* amorphous InGaZnO4 of low density (4.75 g/cm³), O atom (bonded to 1 In and 2 Ga; 3.31 Å from the defect) at an O vacancy (charge 0; the missing O was bonded to 2 In and 1 Ga; nearest metals In at 1.5 Å, Ga at 1.9 Å, Zn at 3.0 Å, In at 3.1 Å and Ga at 3.4 Å): r²SCAN (remark: such values missed their lab check; a learned potential made the glass; includes a lasting rearrangement of the glass) ¹⁷O quadrupole coupling constant (C_Q) 5.17 MHz, quadrupole asymmetry parameter η 0.52